DFT (r2SCAN) run on initially clean asymmetric-dimer Si(100)-p(2×2) with F added to a coverage of 3.4 × 10¹⁴ atoms/cm², recoil ejection of F from the surface, momentum imparted along the outward normal to the topmost atom, F, held to the surface by 1 F-Si bond, 1.18 nm² surface cell at 0 K finished: F–Si internuclear separation for the bond holding it to the surface before the recoil is applied = 1.61 Å, net Bader charge of the kicked fluorine atom prior to recoil = -0.85 e